compound  space group  functional  total magnetic moment per atom [μB/atom]
orthorhombic Pb₂HgF₆  Immm  DFT (r2SCAN)  0.0
tetragonal Pt₂Be  I4/mmm  DFT (PBE)  0.0
B2 YIn  -  DFT (PBEsol)  0.0
hexagonal Zr₃Mn₃BeAs₂  P6̄2m  DFT (r2SCAN)  0.9
CePtGa2  Cmcm  DFT (r2SCAN)  0.0
hexagonal BaPdSb  P6₃/mmc  DFT (r2SCAN)  0.0
Ni2GaBi2  P-3m1  DFT (r2SCAN)  0.0
tetragonal CaRhGe  P4/nmm  DFT (PBEsol)  0.0
cubic Sr₂Ir  Fm3̄m  DFT (PBE)  0.0
orthorhombic CsBeBN₂  Pmc2₁  r2SCAN+rVV10  0.0
tetragonal LaThNi₄  P4/nmm  DFT (PBEsol)  0.0
cubic Ca₂OsH₆  Fm3̄m  DFT (r2SCAN)  0.0
orthorhombic Sc₂Zr₃IrPt₂  Ama2  DFT (r2SCAN)  0.0
AcRhGe  Pnma  DFT (r2SCAN)  0.0
orthorhombic La₂HfSe₅  Pnma  DFT (r2SCAN)  0.0
monoclinic In₂AlAsSe₃  Cm  HSE06+D3  0.0